Computed values

r2SCAN+rVV10 gives a-SbTeSe (atomic ratio Sb:Te:Se = 33:35:32) (remark: a learned potential made the glass) a density of 5.580 g/cm³, a Young's modulus of 20.550 GPa, a mean coordination of 2.637, a mean bond length of 2.774 Å and a formation energy of -0.080 eV/atom.
a learned potential predicts that a-SiSbSe (atomic ratio Si:Sb:Se = 10:18:72) has a density of 4.389 g/cm³ and a number density of 32.397 atoms/nm³.
r²SCAN gives FeHfTaSi metallic glass (atomic ratio Fe:Hf:Ta:Si = 56:18:10:16) (remark: a learned potential made the glass) a density of 10.1 g/cm³.
r2SCAN+rVV10 gives a-GeSe (atomic ratio Ge:Se = 23:77) (remark: a learned potential made the glass) a density of 4.18 g/cm³.